crystal	space group	theory	remark	mixing energy relative to Se and S in the Pbam structure [meV per atom]
Se3S5	Cm	PBE+D3(BJ)	doubtful: the cell and its end members may not have kept one structure	25.05